Ta5NiSi2 [I4/mcm, no. 140] by r2SCAN → ΔH_f -0.45 eV/atom
Li3AlP2 [P4_2/mcm, no. 132] by HSE06 → ΔH_f -0.83 eV/atom
ScZrSi2 [Pmmn, no. 59] by r2SCAN → ΔH_f -0.91 eV/atom
CdSc(CO3)2 [R-3, no. 148] by r2SCAN → cell volume per atom 12.5 A^3/atom